formula	functional	remark	standard deviation over sites beside voids of the transition level (0/-2) [eV]	standard deviation over sites beside voids of the transition level (0/-1) [eV]
interstitial O2 molecule in a-InZnO with In:Zn = 1:2	HSE06	a learned potential made the glass; not checked against measurements, and a related check on crystals missed	0.22	0.37